HSE gives SrPdCu4 (P-6m2) a density of states N(E) averaged over approximately EF ± 0.2 eV of 0.270 states/eV per atom, an arithmetic mean of the Voigt and Reuss shear moduli of 33.58 GPa, a polycrystalline Young's modulus (Hill) of 88.60 GPa, a single-crystal elastic constant C11 of 115.1 GPa, a single-crystal elastic constant C12 of 57.92 GPa and a single-crystal elastic constant C13 of 60.22 GPa. vdW-DF-cx predicts that LiMgLaPd2 (I-4m2) (-0.8% uniaxial strain along [100]) has a density of states N(E) averaged over approximately EF ± 0.2 eV of 0.485 states/eV per atom, a strain energy of 0.268 meV per atom and a tension-positive uniaxial stress of -0.486 GPa.